Calculated properties

## monoclinic hafnium oxide [P2_1/c, monoclinic], F(O)–H(i), on the O site with 3 Hf neighbours at a mean 2.08 Å, net spin 0 μB at charge 0 and 1 μB at charge -1
hybrid DFT (HSE06) results
remark: one charge is never the lowest (negative U); such energies were too low in their lab check
vertical optical transition energy for electron ionization at q = -1: 1.09 eV